Compound & Space group & System & Theory & Remark & Result \\
\hline
bare θ-TaN(0001), ending in Ta & - & surface Ta atom (bonded to H and 3 N, and to C and Si of the adsorbate; 0.1 Å above the adsorbate-free surface's top heavy atom) beside reacted SiMe3(NMe2) (split into C4H12NSi (on Ta), CH2 (on Ta) and H (on Ta)), surface coverage 1.12 nm⁻² & RPBE ΔSCF on r2SCAN+rVV10 geometries & its lab check passed, but had no case like this; the surface is metastable, as it has a lower form; other products may be lower & tantalum 4f7/2 core-electron binding energy shift (ΔCEBE) from the same level in the substrate -0.73 eV \\
low-cristobalite SiO$_2$(101) carrying 4.9 single (Q³) SiOH groups per 100 Å² & - & reaction O-H* + Nb(OEt)5 → O-Nb(OEt)4* + EtOH (first ligand exchange), computational cell spanning 1.63 nm^2 & r2SCAN+rVV10 & - & net change over the step in the simulation cell's out-of-plane dipole (positive outwards, initial surface to final surface, any gas-phase product removed) 0.79 e Å \\
bixbyite In$_2$O$_3$ & Ia$\bar{3}$ & C–Ti complex (CO–TiIn), charge +2, spin 1/2, on the In site with 6 O at a mean 2.19 Å, about C1 symmetry, nucleus: Ti with 5 O at 1.97 to 2.07 Å and 1 C at 1.99 Å, part of the defect, 1.99 Å from the atom with the most spin & DD-PBE0 on HSE06 geometries & not checked against measurements & ⁴⁷Ti quadrupolar coupling constant -37.9 MHz \\
clean copper (100) surface & - & ordered monolayer of the carboxylic acid C12H25NO2 (R-COOH → RCOO* + ½ H2, R = 11-aminoundecyl), coverage 3.94 molecules nm⁻², 1 per surface cell & optB88-vdW on rev-vdW-DF2 geometries & this kind of calculation missed its lab check; such changes were mostly too negative; noisy by about 0.05 eV & overlayer-induced change in work function ΔW -0.52 eV \\